{"compound": "orthorhombic Ca2 Ga1 Ge3", "space_group": "Fmmm", "method": "r²SCAN", "mean atomic volume [Å³ per atom]": 22.9}